Simulation summary

r²SCAN run on hexagonal Ni2Sn [P63/mmc] finished: volume = 13.6 Å³/atom
WC run on covellite CuS finished: density of states within about 0.4 eV of the Fermi level = 0.329 states/eV per atom
optPBE-vdW run on triclinic AuF5Mg [P-1], neutral gold-on-magnesium antisite, 28 atoms/cell (remark: doubtful) finished: calculated widest gap near the Fermi level = 0.551 eV
r2SCAN+SOC run on tetragonal LaSeSn (100) surface [I4/mmm], 8.4 Å slab (remark: doubtful: it includes the strain energy of another functional's geometry) finished: surface energy = 0.83 J/m2
LDA run on tetragonal AsSU (100) surface [P4/nmm], 7.6 Å slab finished: work function = 4.21 eV
HSE06 run on tetragonal MgMnO8Se2 [I-4m2], neutral magnesium-on-selenium antisite (site 2 of 2), 36 atoms/cell finished: calculated gap between filled and empty levels = 1.964 eV, net spin moment of the cell = 11 μB, largest spin moment on one atom = 4.615 μB
r²SCAN run on tetragonal CdMgS8Zn6 [P-42m], neutral zinc vacancy defect (site 1 of 3), 32 atoms/cell (remark: doubtful: the moment doesn't fit the electron count, so bands are partly filled on this k-mesh) finished: net spin moment of the cell = 1.797 μB, largest spin moment on one atom = 0.291 μB
PBEsol+DMFT run on tetragonal Ga3Ir4Mn [I4/mmm] finished: largest lasting moment of a d shell in the paramagnet = 3.824 μB, largest instantaneous moment of a d shell = 3.944 μB
HSE06 run on monoclinic AlAs3Ga2 [C2] finished: shortest distance between two atoms = 2.458 Å
optB88-vdW run on trigonal CHf2N4 [P-3m1] finished: hole mass (harmonic mean over directions) = 1.482 m_e, shear modulus (Hill average) = 32.74 GPa, Young's modulus (Hill average) = 92.45 GPa, elastic constant C11 = 233.1 GPa, elastic constant C12 = 153.9 GPa
r²SCAN run on CrPd3Au2 [P2/m], V substituting for Cr, 1 in 4 finished: density of states within about 0.4 eV of the Fermi level = 0.751 states/eV per atom, spin polarisation near the Fermi level = -1.65 %, net spin moment of the cell = 1.977 μB, largest spin moment on one atom = 3.633 μB
PBEsol run on orthorhombic GePt2Si (100) surface [Pmc21], 9.1 Å slab finished: surface energy = 1.51 J/m2